Simulation summary

Compound	Case	Theory	Remark	Change in the ferromagnetic slab's spin moment on coating [μB per molecule]
(0001) face of bare cobalt	ordered monolayer of the carboxylic acid C12H24O2 (R-COOH → RCOO* + ½ H2, R = undecyl), areal density 5.44 nm⁻², 2-molecule supercell	optB88-vdW on rev-vdW-DF2 geometries	not checked against measurements; uncertain by about 0.2 μB	-0.1